Co3C2Se2O10 in C2/m, Ir(Co) defect (site 1 of 2), 1/6 substitution | PBEsol+DMFT | long-time d-shell moment in the paramagnet (maximum over sites): 2.877 Bohr magnetons | largest instantaneous d-shell magnetic moment: 2.903 Bohr magnetons